DFT results

When Ba2MnTe3 (Pnma) is calculated with r2SCAN+rVV10, the minimum Mn–Te interatomic distance is 2.71 Å and the minimum Ba–Te interatomic distance is 3.43 Å. When ordered Mg0.5Zn0.5O (P3m1, No. 156) is calculated with DFT (r2SCAN), the minimum Mg–O interatomic distance is 1.96 Å and the minimum Zn–O interatomic distance is 1.98 Å. We ran DFT (r2SCAN) on BeSnAsP (Cc, No. 9) and found that its minimum Be–P interatomic distance is 2.19 Å, its minimum Be–As interatomic distance is 2.28 Å and its minimum Sn–P interatomic distance is 2.53 Å. When PdSbTe3 (C2/m, No. 12) is calculated with r2SCAN+rVV10, the minimum Pd–Te interatomic distance is 2.71 Å and the minimum Sb–Te interatomic distance is 2.89 Å.